Computed values

- (010) orthorhombic ZnGeN₂ surface, slab thickness = 6.4 Å: DFT-PBEsol electron affinity (EA) 4.4 eV
- Sr₄Hf₂ZrTiO₁₂ (space group #83): MACE-MPA-0 (machine-learned potential) mean atomic volume 14 Å3/atom
- zinc-blende SiGe: GFN1-xTB (tight binding) mean atomic volume 23 Å3/atom
- magnesium nickel oxide MgNiO₂ (space group #166), (112̄0) slab, slab thickness = 7.4 Å: DFT-PBEsol E_vac − EF 3.9 eV
- (100) Si₃CGe₂ surface (space group #119), slab thickness = 5.4 Å: DFT-PBEsol mean NN distance 2.169 Å, slab thickness d between the centres of the outermost atoms 4.719 Å, shortest interatomic distance 1.876 Å
- (110) intermetallic PdSn₄ surface (space group #68), slab thickness = 11.2 Å: DFT-PBEsol theoretical band gap Eg 0.0 eV
- HfZrSeS5, sheet: DFT (LDA) (remark: doubtful) electron affinity (EA) 5.1 eV
- RuCo2 (space group P-3m1), (0001) surface, 12.2 Å film: DFT-PBEsol (remark: not the ground state) E_vac − EF 5.1 eV
- Ta2NbC3 (space group C2/m): PET-OMat-S (machine-learned potential) Hill-averaged shear modulus GH 177.3 GPa, Young's modulus (Voigt–Reuss–Hill average) 445.0 GPa
- Ni₄TiSiO₈ (space group #216): CHGNet 0.3.0 (machine-learned potential) mean atomic volume 10 Å3/atom
- SnGeSiN₄ (space group #6), neutral antisite Ge on the Si sublattice (Ge_Si) (site 1 of 2), 28 atoms per supercell, pure elements as reference: PET-MAD-S 1.6 (machine-learned potential) defect formation energy 2.5 eV
- intermetallic IrCoCuAl₃ (space group #99), Si substitutional on Al (Si_Al) (next to 4 Cu and 4 Ir), 1-in-12 replacement: DFT-r2SCAN mean density of states in a window of roughly ±0.4 eV centred on EF 0.213 states/eV per atom, spin polarisation of the electronic states near the Fermi level 11.23 %, total magnetization of the cell 2.208 μ_B, largest single-site spin moment (m_max) 0.808 μ_B
- Ge₅Si (space group #156), neutral antisite Ge on the Si sublattice (Ge_Si), supercell size: 24 atoms, chemical potential limit: Ge-rich: AM05 defect formation energy 0.1 eV
- SnSiS₂Te₂ (space group #6), sheet, 3-layer slab: PBE+D3(BJ) mean density of states in a window of roughly ±0.2 eV centred on EF 0.385 states/eV per atom
- SbSeI (space group #14), neutral antisite Se on the I sublattice (Se_I), 36-atom supercell: PBE+D3(BJ) (remark: doubtful: the moment doesn't fit the electron count, so bands are partly filled on this k-mesh) total magnetization of the cell 0.507 μ_B, largest single-site spin moment (m_max) 0.132 μ_B
- (112̄0) intermetallic HfZr surface (space group #187), slab thickness = 9.7 Å: DFT-PBE γ_surf 1.7 J/m²
- (001) Ni surface, slab thickness = 3.5 Å: DFT-PBEsol γ_surf 2.6 J/m² [observed: Ni (Fm-3m): mean surface energy = 2.28 J/m²]
- Mo (space group Im-3m), (001) surface, 9.4 Å film: PET-OMat-S (machine-learned potential) γ_surf 3.1 J/m² [observed: Mo (Im-3m): mean surface energy = 1.96 J/m² (solid-vapor, at the melting point)]
- Al₃PSb₂ (space group #44), Si substitutional on Al (Si_Al) (next to 2 P and 2 Sb), dopant: Si, 16.7%: DFT-PBEsol lattice constant a 4.356 Å, cell length b 12.40 Å, c-axis lattice parameter 5.680 Å, mean dopant-site bond length (CN = 4) 2.494 Å, ΔV_atom/V_atom -1.665 %
- (110) intermetallic PtPdCo₂ surface (space group #47), slab thickness = 6.5 Å: r2SCAN+rVV10 E_vac − EF 5.0 eV
- intermetallic Rh₂Co₇Ag₃ (space group #156): DFT-PBE mean density of states in a window of roughly ±0.4 eV centred on EF 0.982 states/eV per atom, spin polarisation of the electronic states near the Fermi level -44.13 %, largest single-site spin moment (m_max) 1.828 μ_B
- Nb₂AlC MAX phase, Cd substitutional on Al (Cd_Al), at a (0001) biaxial strain of -0.75% (ordered structure's axes), site fraction 1/8: DFT (LDA) mean density of states in a window of roughly ±0.4 eV centred on EF 0.388 states/eV per atom
- HfZrSe₂Te₂ (space group #12), sheet, 2-layer slab: r2SCAN+rVV10 E_vac − EF 5.0 eV
- Ga2CO (space group P3m1), (11-20) surface, 8.3 Å film: BLYP (remark: doubtful) mean density of states in a window of roughly ±0.2 eV centred on EF 0.111 states/eV per atom
- intermetallic TaNbRu₆ (space group #123), Ag substitutional on Ru (Ag_Ru) (next to 8 Ru and 4 Ta), 1-in-24 replacement: DFT-r2SCAN lattice constant a 3.890 Å, c-axis lattice parameter 7.737 Å, mean dopant-site bond length (CN = 12) 2.790 Å, ΔV_atom/V_atom 0.518 %
- scandium aluminum nitride ScAlN₂ (space group #12), (010) slab, slab thickness = 4.5 Å: BLYP electron affinity (EA) 2.9 eV
- titanium bromide TiBr₃, Te substitutional on Br (Te_Br) in a sheet, dopant: Te, 16.7%: RPBE mean density of states in a window of roughly ±0.4 eV centred on EF 0.275 states/eV per atom, spin polarisation of the electronic states near the Fermi level 87.15 %, total magnetization of the cell 1 μ_B, largest single-site spin moment (m_max) 0.647 μ_B
- beryllium zinc sulfide BeZnS₂ (space group #115): PBE+U mean atomic volume 17 Å3/atom
- cobalt hafnium silicide Co₂HfSi₂ (space group #139), Ge substitutional on Si (Ge_Si), 1-in-10 replacement: PW91 mean density of states in a window of roughly ±0.4 eV centred on EF 0.555 states/eV per atom
- H2NiO2 (space group P-3m1), sheet, 3 layers: DFT-HSE06 IP 4.2 eV
- tetragonal rutile VO₂, neutral O self-interstitial (Oᵢ), 24-atom supercell: DFT-PBE mean density of states in a window of roughly ±0.4 eV centred on EF 0.470 states/eV per atom, spin polarisation of the electronic states near the Fermi level 84.66 %, total magnetization of the cell 7.997 μ_B, largest single-site spin moment (m_max) 1.138 μ_B
- chalcopyrite CuGaSe2 (space group I-42d), (110) surface, 3.9 Å film: DFT (LDA) mean NN distance 2.320 Å, slab thickness d between the centres of the outermost atoms 2.762 Å, shortest interatomic distance 2.295 Å